{"formula": "cesium potassium chloride Cs3KCl4", "sg": "Pm-3m, #221", "xc": "PBE", "volume per atom [Å³ per atom]": 42}